Calculated properties

NaYRh6B4 in P6/mmm by DFT-r2SCAN -> volume 12.8 Å³ per atom